Within PBEsol+DMFT, the CrF4Na2 (010) surface (#14) (4.7 Å film) is found to have a largest lasting moment of a d shell in the paramagnet of 3.908 μB and a largest instantaneous moment of a d shell of 3.941 μB.
Al2CoCu (#67) was studied in DFT-r2SCAN, where its density of states within about 0.4 eV of the Fermi level equals 0.148 states/eV per atom, its shear modulus (Hill average) equals 98.23 GPa, its Young's modulus (Hill average) equals 245.6 GPa, its Poisson's ratio (Hill average) equals 0.250, its longitudinal speed of sound in a polycrystal equals 6.991 km/s and its transverse speed of sound in a polycrystal equals 4.035 km/s.